DFT results

Within vdW-DF2, K substituting for Ba in BaPbSn2O6 [Pmm2] (1 in 4) (remark: doubtful: it includes the strain energy of another functional's geometry) is found to have a ΔE$_{sub}$ of 4.20 eV.

Ni substituting for Si in ScPd5Si [P4/mmm] (1 in 4) was studied in DFT-PBEsol, where its ΔE$_{sub}$ equals 3.90 eV.

Within WC, Cd-site Sb (site 5 of 5) in orthorhombic Cd$_{5}$ZnSe$_{5}$Te [Pmm2, no. 25] (1 in 10) (remark: doubtful: it includes the strain energy of another functional's geometry) is found to have a ΔE$_{sub}$ of 2.30 eV.

Ta-site Zr in tetragonal TaW$_{3}$ [P4/mmm, no. 123] (1 in 8) was studied in rev-vdW-DF2 (remark: doubtful: it includes the strain energy of another functional's geometry), where its ΔE$_{sub}$ equals 0.70 eV.

N-site C in orthorhombic Ga$_{5}$NPAs$_{3}$ [Imm2, no. 44] (1 in 5) was studied in BEEF-vdW (remark: doubtful: it includes the strain energy of another functional's geometry), where its ΔE$_{sub}$ equals 1.67 eV.

Mg-site Zn in tetragonal MgZr$_{2}$In [P4/mmm, no. 123] (1 in 8) was studied in SOGGA (remark: doubtful: it includes the strain energy of another functional's geometry), where its ΔE$_{sub}$ equals -0.34 eV.

Within DFT-HSE06, C-site N (site 2 of 2) in monoclinic Hf$_{5}$C$_{3}$Sn$_{2}$ [C2/m, no. 12] (1 in 9) (remark: doubtful) is found to have a ΔE$_{sub}$ of -1.17 eV.

Within DFT-r2SCAN, Zn-site Al in Ti$_{2}$ZnN MAX phase (1 in 8) is found to have a ΔE$_{sub}$ of -0.63 eV.

Ni-site Bi in cubic Mg$_{3}$NiO$_{4}$ [Pm-3m, no. 221] (1 in 8) was studied in r²SCAN+rVV10, where its ΔE$_{sub}$ equals 5.03 eV.

Cu-site Te in cubic CuBC$_{4}$N$_{4}$ [P-43m, no. 215] (1 in 4) was studied in DFT-r2SCAN, where its ΔE$_{sub}$ equals 3.48 eV.

Si-site Al in tetragonal ordered ZrTiGe$_{0.5}$Si$_{0.5}$ [P4mm, no. 99] (1 in 4) was studied in DFT-PBEsol, where its ΔE$_{sub}$ equals 1.77 eV.

Sn-site In (site 1 of 3) in monoclinic ordered Sn$_{0.1875}$Ge$_{0.8125}$ [Cm, no. 8] (1 in 6) was studied in r²SCAN+SOC (remark: doubtful: it includes the strain energy of another functional's geometry), where its ΔE$_{sub}$ equals 0.25 eV.

In-site Mg (site 1 of 3) in rhombohedral In$_{7}$Te$_{10}$ [R32, no. 155] (1 in 14) was studied in DFT-r2SCAN, where its ΔE$_{sub}$ equals 0.08 eV.

Within PET-MAD-S 1.6 (machine-learned potential), Sb-site Bi (5-fold site) in orthorhombic La$_{2}$Pd$_{4}$AgSb$_{3}$ [C222, no. 21] (1 in 9) is found to have a ΔE$_{sub}$ of 0.76 eV.

Pt-site Rh in cubic PtCu$_{3}$ [Pm-3m, no. 221] (1 in 8) was studied in DFT-HSE06, where its ΔE$_{sub}$ equals 0.97 eV.

Y-site Hf in rhombohedral LaYSeS [R3m, no. 160] (1 in 7) was studied in DFT-r2SCAN, where its ΔE$_{sub}$ equals 2.22 eV.

Within PBEsol+D3(BJ), Ba-site La in rhombohedral BaSi$_{2}$ [R-3m, no. 166] (1 in 8) (remark: doubtful: it includes the strain energy of another functional's geometry) is found to have a ΔE$_{sub}$ of -0.39 eV.

Within DFT-HSE06, Ge-site Al in hexagonal Y$_{5}$Ge$_{3}$ [P6$_{3}$/mcm, no. 193] (1 in 12) is found to have a ΔE$_{sub}$ of 1.45 eV.

Within AM05, Ag substituting for Au in BaMgAu2Ga [I-4m2] (1 in 10) (remark: doubtful: it includes the strain energy of another functional's geometry) is found to have a ΔE$_{sub}$ of 0.80 eV.

Ga substituting for Cd (site 1 of 5) in Cd5HgS3Se3 [Cm] (1 in 15) was studied in DFT-HSE06, where its ΔE$_{sub}$ equals 0.82 eV.

Within DFT-PBEsol, Au-site Zn (site 2 of 2) in tetragonal Ca$_{5}$Au$_{4}$In [P4/mmm, no. 123] (1 in 16) is found to have a ΔE$_{sub}$ of 1.06 eV.

As-site Sb (site 4 of 7) in monoclinic ordered InP$_{0.125}$As$_{0.875}$ [Cm, no. 8] (1 in 21) was studied in DFT (LDA) (remark: doubtful: it includes the strain energy of another functional's geometry), where its ΔE$_{sub}$ equals 0.34 eV.

Within MACE-MPA-0 (machine-learned potential), Mg-site Cu in tetragonal MgC$_{2}$ [P4$_{2}$/mnm, no. 136] (1 in 16) is found to have a ΔE$_{sub}$ of 2.61 eV.

Within DFT-r2SCAN, N substituting for C in Sc4CSn2 [I4/mmm] (1 in 5) is found to have a ΔE$_{sub}$ of -1.97 eV.

Within PET-OMat-S (machine-learned potential), Ti substituting for Bi (site 1 of 2) in Bi3Se4 [R-3m] (1 in 12) (remark: doubtful: it includes the strain energy of another functional's geometry) is found to have a ΔE$_{sub}$ of -0.85 eV.

Cl-site Se in monoclinic ZrCl$_{2}$I$_{2}$ [P2/c, no. 13] (1 in 12) was studied in r²SCAN+rVV10 (remark: doubtful: it includes the strain energy of another functional's geometry), where its ΔE$_{sub}$ equals 2.47 eV.

Within PET-OMAD-S (machine-learned potential), Al substituting for Ga in Y2GaSnGe [P21/m] (1 in 6) is found to have a ΔE$_{sub}$ of 0.44 eV.

Al-site Ge in orthorhombic ScPtGaAl [Cmc2$_{1}$, no. 36] (1 in 8) was studied in DFT-r2SCAN, where its ΔE$_{sub}$ equals 0.36 eV.

Within DFT-PBEsol, Mn-site vanadium in tetragonal Mn$_{2}$Pt$_{9}$Sn [P4/mmm, no. 123] (1 in 4) is found to have a ΔE$_{sub}$ of -0.87 eV.

Te-site P (site 3 of 3) in triclinic SnPt$_{3}$S$_{5}$Te$_{3}$ [P1, no. 1] (1 in 6) was studied in mBEEF (remark: doubtful: it includes the strain energy of another functional's geometry), where its ΔE$_{sub}$ equals 0.84 eV.

Ag-site Mg (next to 10 Ag and 2 Al) in monoclinic Ag$_{2}$Al [P2/m, no. 10] (1 in 16) was studied in OFR2 (remark: doubtful: it includes the strain energy of another functional's geometry), where its ΔE$_{sub}$ equals -0.32 eV.

Within DFT-HSE06, Nb substituting for W in ZrWCoSi2 [I-4m2] (1 in 5) (remark: doubtful: it includes the strain energy of another functional's geometry) is found to have a ΔE$_{sub}$ of -0.78 eV.